Computed values

Crystal, Symmetry, System, Theory, E_form [eV]
Ag1 Hf1 Pd2, "P4/mmm, #123", "neutral silver on the hafnium site, 32-atom cell, μi = μi(pure element)", DFT (PBEsol), 1.55